Computed values

Compound  Case  Functional  Remark  Segregation energy at the most stable site, relative to a substitutional site in bulk Au (negative = favorable segregation) [eV]
Cl at the Σ11 (113)[1-10] symmetric tilt grain boundary in fcc Au  one solute atom per 0.71 nm²  PBEsol  the same calculation in r2SCAN missed its lab check  -0.36